Within r2SCAN + dilute-defect thermodynamics, Al2Ti (Cmmm) (0.2 at.% excess Al, with the a axis shorter than b) (remark: this method missed its lab check on diffusion in compounds; uses lower magnetic states in which it wasn't relaxed) is found to have an effective activation energy at 300 °C of diffusion by the Ti vacancy, formation plus migration (along a) of 3.04 eV, an effective activation energy at 300 °C of diffusion by the Al antisite-vacancy pair, formation plus migration (along a) of 2.79 eV and an effective activation energy at 300 °C of diffusion by the Ti antisite-vacancy pair, formation plus migration (along a) of 5.69 eV.

the I2 stacking fault on (0001) in a random hcp Ru0.667W0.333 alloy (without segregation) was studied in RPBE on r2SCAN geometries (remark: the same calculation in r2SCAN missed its lab check), where its fault energy equals 265 mJ/m².

gaseous CHF2OCH3⁺ (doublet, cation of: difluoromethyl methyl ether) was studied in ωB97X-D3(BJ), where its shortest C-H bond length equals 1.088 Å, its longest C-H bond length equals 1.118 Å, its shortest C-O bond length equals 1.368 Å, its longest C-O bond length equals 1.524 Å and its C-F bond length equals 1.308 Å.

a 5-atom In cluster on hydroxylated α-Al2O3(0001), with 15.3 bridging OH per nm² (lowest heaped or upright form) was studied in r2SCAN+rVV10, where its shortest In-In distance within the cluster equals 2.86 Å, its shortest distance to a surface O atom equals 2.40 Å, its net Bader charge on the cluster equals 0.15 e, its net Hirshfeld spin moment on the cluster equals 0.7 μB and its adhesion energy against the free cluster frozen in this shape (positive if bound) equals 1.86 eV.

Within r2SCAN+rVV10, a Si3≡C• dangling bond near the SiO2/4H-SiC polar-face interfaces, model 4 (0.8 Å into the 4H-SiC from interface 2, the C face, (000-1), of 4H-SiC against SiO2, total charge 0, reaction: C• + H2 → C-H + H) (remark: one path at one site in one model; the same calculation in HSE06 missed its lab check) is found to have an energy of the initial state relative to the neutral dangling bond alone and H2 in the gas of 0.52 eV, an energy of the transition state relative to the neutral dangling bond alone and H2 in the gas of 0.64 eV and a reaction energy from separated reactants to separated products of 0.30 eV.

the Br2-induced oxidation in water of the In–As linkage in an InCl2(H2O)–AsH2 cluster representing InAs (3 further explicit waters, etchant at 1 mol/L, one-step oxidation) was studied in PBE0-D3(BJ)/SMD//B3LYP-D4 (remark: this method missed its lab check; rough, as its top isn't a saddle; the metal has fewer neighbors than in many solids, so may react far more easily than its film; the metal may hold too few waters; ωB97M-V's barriers on metals are below measured ones), where its Gibbs energy barrier at 25 °C (largest rise from the reactants or any minimum reached first) equals 8.8 kJ/mol and its log10 of the Eyring rate per bond in s⁻¹ (25 °C, 1 mol/L of etchant) equals 11.3.

A Cl atom (bonded to 2 Zn of the surface) of the adsorbed product of the step MoO2Cl* → MoO2* + Cl* (earlier: MoO2Cl2 dissociates at its bond to Cl) on clean wz-ZnO(10-10) surface (coverage 0.75 per nm²) was studied in HSE06 ΔSCF on r2SCAN+rVV10 geometries (remark: not checked against measurements; the product may have lower forms), where its core-level Cl 2p3/2 binding-energy shift (relative to Cl bonded to Mo in gaseous MoO2Cl2) equals -2.92 eV.

gaseous MoO2I⁺ (singlet, cation of: iododioxomolybdenum) was studied in ωB97X-D3(BJ), where its Hirshfeld charge on the Mo atom equals 1.17 e, its Hirshfeld charge on each O atom equals -0.18 e and its Hirshfeld charge on the I atom equals 0.20 e.